## Pt2IrZr (space group P4/mmm, tetragonal), neutral N(i), 32-atom cell
DFT (r2SCAN) results
largest displacement magnitude among host-lattice atoms: 0.148 angstrom

## (001) AlGa5Mg6 surface (space group Immm, orthorhombic), 12.8 Å film
hybrid DFT (HSE06) results
electron work function: 3.84 eV

## VLi3S3Se (space group R3m, rhombohedral)
hybrid DFT (HSE06) results
optical transition energy (median): 5.958 eV

## rutile-type IrO2, Li(Ir), 1 in 8
DFT (r2SCAN) results
DOS within ~0.4 eV of E_F: 0.458 states/eV per atom

## Ga3Ti2 (space group P4/m, tetragonal)
vdW-DF3-opt1 results
DOS within ~0.2 eV of E_F: 0.549 states/eV per atom

## (100) ZnHg2Te3 surface (space group I-4m2, tetragonal), 9.0 Å film
r2SCAN+D3(BJ) results
EA: 3.98 eV

## Ir4ZrMg3 (space group P4/mmm, tetragonal), Ru(Ir), 1 in 16
r2SCAN+SOC results
DOS within ~0.4 eV of E_F: 0.469 states/eV per atom

## Ni5Cu6 (space group C2/m), (001) surface, 10.7 Å film
MS-PBEl results
remark: doubtful: it includes the strain energy of another functional's geometry
surface energy: 2.22 J/m²

## (100) Cd5S3SeTe surface (space group Imm2, orthorhombic), 8.5 Å film
DFT (r2SCAN) results
EA: 4.13 eV

## Fe4PtPd (space group F-43m)
PBEsol+DMFT results
largest long-lived d-shell local moment in the paramagnetic state: 1.993 μ_B
largest instantaneous d-electron local moment: 2.454 μ_B

## (010) Bi2ScS4Cl surface (space group C2/m, monoclinic), 3.9 Å film
DFT (r2SCAN) results
IP: 6.89 eV

## (001) Pd8NbTi2 surface (space group C2/m, monoclinic), 18.0 Å film
v2-sregTM results
DOS within ~0.2 eV of E_F: 0.583 states/eV per atom

## MgZr5Zn4 (space group P4/mmm), (101) surface, 13.0 Å film
DFT (LDA) results
electron work function: 4.13 eV

## Hf2PtSe4Te2, Sb substituting for Te (next to 2 Hf and 1 Pt) in a sheet, 1 in 10
r2SCAN+D3(BJ) results
remark: doubtful
electron work function: 4.83 eV

## (010) Sn2AgSe3 surface (space group Immm, orthorhombic), 11.4 Å film
DFT (PBEsol) results
DOS within ~0.2 eV of E_F: 0.375 states/eV per atom

## CoKRb2H6 (space group Fm-3m, cubic), Cs(Rb), 1 in 8
DFT (r2SCAN) results
substitution energy: 0.11 eV

## (001) TiSe2 surface (space group Fd-3m, cubic), 7.5 Å film
HISS results
IP: 6.08 eV

## CuPt2Co, (110) thin film, about 8 Å thick, with Rh for the outermost Co
DFT (PBEsol) results
magnetization M: 0.52 μB/atom

## (001) NaCl-type PuSb surface, 15.3 Å film
PBEsol+SOC results
magnetization M: 2.34 μB/atom

## (001) ZrMgN2 surface (space group Pnma, orthorhombic), 11.1 Å film
HISS results
EA: 1.55 eV

## NiFe2 (space group Pnma, orthorhombic)
EAM (force field) results
remark: doubtful: it relaxed to a cell whose proportions differ from the given one's by over 8%; without LO-TO splitting
highest-frequency Γ mode without LO–TO splitting: 426 cm⁻¹

## InZn4Ag (space group F-43m, cubic)
optPBE-vdW results
remark: doubtful
DOS within ~0.4 eV of E_F: 0.363 states/eV per atom

## ScTe4 (space group P4/mcc, tetragonal)
DFT (PBEsol) results
E_form: -0.59 eV per atom

## B3AlNAsP2 (space group Pm, monoclinic)
MACE-MPA-0 (machine-learned potential) results
bulk elastic modulus: 125 GPa